r2SCAN+rVV10 gives the (110) surface of LaGaSe2 (space group Cmcm) (8.2 Å film) an electronic density of states near the Fermi level (within about 0.2 eV) of 0.172 states/eV per atom.